{"formula": "Al substituting for Ta at the (10-11) twin boundary in WC-type TaN", "case": "one solute atom per 0.90 nm²", "xc": "r²SCAN", "remark": "not checked against measurements", "segregation energy from a substitutional site in bulk TaN (negative if bound) (most stable site) [eV]": -1.04}
{"formula": "diffusion of the pair of substitutional Cl and a vacancy on Cu sites along the (112)[1-10] symmetric tilt grain boundary in θ-CuAl2", "xc": "PBEsol", "remark": "not checked against measurements; a path might leave an antisite behind; a lower path may exist", "migration barrier (along [1-10]) [eV]": 2.52, "migration barrier (along [11-1]) [eV]": 2.52}
{"formula": "HfZrO4", "sg": "Pc", "case": "Y on Hf's site next to interstitial H, an ordered alloy, in its lowest form at each charge", "xc": "r²SCAN", "remark": "the supercell may bias an open shell's anisotropy; not checked against measurements", "slope of the formation energy with tensile biaxial strain in the (001) plane (charge +1, Fermi level at the valence band top) [meV/%]": -146, "slope of the formation energy with tensile strain under uniaxial stress along [100] (charge +1, Fermi level at the valence band top) [meV/%]": -30}
{"formula": "PtAl2", "sg": "Fm-3m", "xc": "PBEsol + non-self-consistent spin-orbit coupling on rescaled r2SCAN geometries", "bulk density of states at the Fermi level [states/(eV atom)]": 0.395}
{"formula": "amorphous oxide of Ga and Zn in the atomic ratio 1:2", "case": "O atom (bonded to 3 Zn; 2.80 Å from the defect) at interstitial H (charge -1; as a hydroxyl; nearest metals Zn at 2.4 Å, Zn at 2.5 Å, Ga at 2.6 Å, Zn at 2.7 Å and Ga at 3.2 Å)", "xc": "r²SCAN", "remark": "such values missed their lab check; a learned potential made the glass; the structure isn't a minimum in HSE06; metals trap two of the electrons, and in HSE06 such forms are almost never as stable as charge +1; includes a lasting rearrangement of the glass", "quadrupole coupling C_Q of ¹⁷O [MHz]": 4.44, "field-gradient asymmetry η": 0.21}
{"formula": "inward diffusion of O at the Al-terminated γ-TiAl(110) surface", "case": "indices of the four-atom cell, the most weakly bound atom of an adsorbed layer of 10.2 O atoms/nm² (7 per cell), with the others left on the surface, from its most stable site on the surface to that up to 2.15 Å deep", "xc": "RPBE on rescaled rev-vdW-DF2 geometries", "remark": "not checked against measurements; the saddle leads to a state with another adatom moved", "overall barrier (without zero-point energy) [eV]": 0.87}
{"formula": "fluorinated α-Al2O3(1-102) bearing 8.2 terminal F and 8.2 bridging F per nm²", "case": "surface O atom (bonded to 3 Al; 2.5 Å below the adsorbate-free surface's top heavy atom; one of 2 alike) beside reacted HfCl4 (split into Cl3Hf (on F) and Cl (on Al)), coverage 0.82 per nm²", "xc": "HSE06 ΔSCF on r2SCAN+rVV10 geometries", "remark": "its lab check passed, but had no case like this; the surface is metastable, as it has a lower form; other products may be lower", "core-level O 1s binding energy (from the vacuum level of the adsorbate-free surface, calibrated to one measured line) [eV]": 540.41, "core-level O 1s binding-energy shift (relative to the substrate's own line) [eV]": -0.79}
{"formula": "the gas-phase reaction Cu(thd) → Cu + thd", "case": "thd: 2,2,6,6-tetramethyl-3,5-heptanedionato", "xc": "a collision-limit estimate on CCSD(T)//PBE0-D3(BJ)", "remark": "not checked against measurements; the program warned about an electronic state", "log10 of an upper bound on the high-pressure rate constant in s⁻¹ (200 °C)": -21.9, "log10 of an upper bound on the high-pressure rate constant in s⁻¹ (300 °C)": -14.9, "log10 of an upper bound on the high-pressure rate constant in s⁻¹ (400 °C)": -10.0}
{"formula": "β-Si3N4(0001) with 6.0 Si-H and 6.0 NH per nm²", "case": "etch step (*N)2(*NH)SiH + H2O(g) → (*N)2(*NH)Si(OH) + H2(g) (H2O replacing H), 1.50 nm² cell", "xc": "r2SCAN+rVV10", "zero-point correction to the activation barrier (from the adsorbed state) [eV]": -0.13, "zero-point correction to the transition-state energy (relative to the separated reactants) [eV]": -0.04, "zero-point correction to the adsorption energy before reaction [eV]": 0.08, "zero-point correction to the reaction energy (from the separated reactants to the separated products) [eV]": -0.15}
{"formula": "4H-SiC", "sg": "No. 186", "case": "P_Si-Mg_Si associate, in its lowest form at each charge", "xc": "DD-r2SCAN", "remark": "not checked against measurements", "transition level above valence band (+1/0) [eV]": 0.49, "pressure coefficient of the transition level's height above the valence band (+1/0) [meV/GPa]": 0, "pressure coefficient of the transition level's depth below the conduction band (+1/0) [meV/GPa]": 3}
{"formula": "amorphous multicomponent oxide with In, Ga and Zn cations in a mole ratio of 3:1:2", "case": "O atom (bonded to 2 In, 1 Ga and 1 Zn; to 1 In, 1 Ga and 1 Zn without the defect; 2.54 Å from the defect) at an O vacancy holding two H (charge 0; as two H on metals; the missing O was bonded to 1 In and 2 Zn; nearest metals Zn at 2.0 Å, In at 2.0 Å, Zn at 2.3 Å, In at 3.2 Å and Ga at 3.5 Å)", "xc": "r²SCAN", "remark": "such values missed their lab check; a learned potential made the glass", "quadrupole coupling C_Q of ¹⁷O [MHz]": 3.77, "field-gradient asymmetry η": 0.33}
{"formula": "HfO2", "sg": "Pca21", "case": "interstitial O next to interstitial O, charge 0, at a 3-fold site of O, C1 symmetry", "xc": "RPBE at r2SCAN's lattice", "bond length O-O (the shortest at the defect) [Å]": 1.471, "bond length O-O (the 2nd shortest at the defect) [Å]": 1.475}